Formula & Space group & System & Functional & Remark & Result \\
\hline
ZnPdLa$_2$As$_2$O$_2$ & P$\bar{4}$m2, no. 115 & +2.4% (110) biaxial strain & DFT-r2SCAN & - & softest optical mode frequency at q = 0 (negative if unstable) 40.82 cm^-1 \\
InAlNSb & P3m1 & - & DFT-PBEsol & - & formation energy per atom 0.00 eV/atom \\
Ga$_4$InNAs$_4$ & R3m, no. 160 & - & vdW-DF & doubtful: it includes the strain energy of another functional's geometry & formation energy per atom -0.19 eV/atom \\
AlZnSiN$_3$ & P2$_1$, no. 4 & - & DFT-PBEsol & - & hole effective mass m$_h$* harmonically averaged over directions 1.162 mₑ; G$_{Hill}$ 116.8 GPa; Young's modulus (Voigt–Reuss–Hill average) 294.3 GPa; VRH Poisson's ratio 0.260; speed of sound (longitudinal, polycrystalline) 9.101 km/s \\